mono-Cl-terminated Si(100)-(2×1) (one Cl bonded to each dimer atom), etch step (*Ge)2SiCl2 + HCl(g) → (*Ge)SiCl3 + *GeH (HCl breaking the Si-Ge back bond; once the site has reacted with 1 Cl2; Ge in place of three of the site's Si neighbours), in-plane supercell area: 1.18 nm2 by RPBE//r²SCAN+rVV10 (remark: not checked against measurements; includes the strain of a crowded layer) → energy of adsorption before the reaction step (negative if bound) 0.08 eV, reaction energy relative to the separated reactants 0.62 eV, energy of reaction at the most stable site found, referenced to the separated reactants -0.08 eV